First-principles data

Crystal	Symmetry	Case	observed	Theory	Remark	Result
Cu2BeBr4	I-42m, No. 121	-	-	DFT-HSE06	-	CBM effective mass 0.29 mₑ
GaSBr	Pmn2_1, No. 31	freestanding sheet, 1 ML	-	SCAN	-	VBM depth below vacuum 7.02 eV
CdRb2F2Cl2	-	thin (100)-oriented layer, around 9 Å in thickness, indices relative to the ordered structure's axes, outermost Cd exchanged for Hg	-	DFT-HSE06	-	calculated energy gap 4.30 eV
ordered Ga0.25Al0.75P0.5Sb0.5	Cm, No. 8	(010) face, film thickness 10.3 Å	-	TM	-	calculated Eg^dir 1.013 eV
Al2CuIr	Cmme, No. 67	neutral Cu on the Al site (14-fold site), 32-atom simulation cell	-	DFT-r2SCAN	-	D(E) averaged from about 0.4 eV below to about 0.4 eV above EF 0.180 states/eV per atom
Al3CoNb2	-	thin (10-10)-oriented layer, thickness ≈ 13 Å, indices referred to the ordered cell	-	DFT-HSE06	-	calculated energy gap 0.00 eV
Ru3Sc4Si	-	thin (110)-oriented layer, around 9 Å in thickness, indices relative to the ordered structure's axes, outermost Ru exchanged for Os	-	DFT-HSE06	-	work function 4.21 eV
FeAgI4	I-4, No. 82	substitutional Se on the I site, 25% Se doping	-	DFT-HSE06	not the ground state	calculated largest Eg near the Fermi energy 0.368 eV; calculated occupied-unoccupied gap 0.000 eV; total spin magnetic moment of the cell 4 μB; maximum site-projected spin moment 3.685 μB
Al6N4AsP	Cm, No. 8	-	-	DFT (LDA)	doubtful: it includes the strain energy of another functional's geometry	ΔE_mix vs. Cmc21 Al3N2P and Cmc21 Al3N2As 1.462 meV atom⁻¹
R-Nb2O5	-	-	Nb2O5 (phase not stated): band gap = 3.4 eV (n-type)	DFT-HSE06	-	calculated energy gap 3.86 eV
CuIn	I4/m	(100) surface, 4.7 Å film	-	DFT-HSE06	doubtful: it includes the strain energy of another functional's geometry	E_surf 0.77 J m-2
Cr2NbSe2S4	Cm, No. 8	-	-	DFT-HSE06	-	calculated energy gap 0.00 eV
Zn2SrGe2	P4/nmm, No. 129	(100) face, film thickness 6.5 Å	-	DFT-HSE06	doubtful: it includes the strain energy of another functional's geometry	E_surf 0.79 J m-2
Li2CsSb	Pmmn, No. 59	(100) face, film thickness 14.3 Å	-	DFT-HSE06	-	calculated energy gap 1.59 eV
In2GaP2As	Pm	neutral P vacancy (site 4 of 4), 24-atom cell	-	DFT (LDA)	-	calculated occupied-unoccupied gap 0.000 eV
Cu5PtSc6	Cmmm, No. 65	-	-	PET-OMat-S (machine-learned potential)	-	mean atomic volume 17.3 A^3/atom
Nb5Ta6	C2/m, No. 12	-	-	DFT-r2SCAN	-	length of lattice vector a 13.68 Å; length of lattice vector b 4.682 Å; unit cell dimension c 7.175 Å; volumetric mass density 12.97 g/cm³; mean distance to the closest neighbouring atom 2.824 Å; cell angle beta (conventional cell) 120.2 °
ordered Cd0.2Hg0.4Zn0.4Te	I-4m2, No. 119	(100) face, film thickness 6.7 Å	-	DFT-PBEsol	-	E_surf 0.27 J m-2
NiPtSi	P4/nmm, No. 129	(001) face, film thickness 12.0 Å	-	DFT-PBEsol	-	work function 4.87 eV
MoN	P6_3/mmc, No. 194	neutral vacancy on the N sublattice, 32-atom simulation cell	-	DFT-r2SCAN	-	D(E) averaged from about 0.4 eV below to about 0.4 eV above EF 0.401 states/eV per atom
AlIn2PAs2	P-3m1, No. 164	(10-10) face, film thickness 6.7 Å	-	DFT-r2SCAN	-	D(E) averaged from about 0.2 eV below to about 0.2 eV above EF 0.175 states/eV per atom
Pd3Pt	P-6m2, No. 187	(11-20) face, film thickness 5.5 Å	-	HSEsol	-	work function 5.41 eV
In4CuPd	I422, No. 97	substitutional Au on the Pd site, 25% Au doping	-	DFT-PBEsol	-	D(E) averaged from about 0.4 eV below to about 0.4 eV above EF 0.380 states/eV per atom
ZnCaAsCl	R-3m, No. 166	freestanding sheet, 1 ML	-	DFT (LDA)	-	ΔHf -1.41 eV/atom